Calculated properties

crystal & symmetry & functional & shortest bond length from S to its first coordination sphere [angstrom] & maximum distance from S to its first-shell neighbors [angstrom] \\
\hline
Cd4Zn2S3Te3 & Cm & HSE06 & 2.438 & 2.592 \\
C$_4$H$_7$BrINS$_2$ & Cc & HSE06+D3 & 1.692 & 1.809 \\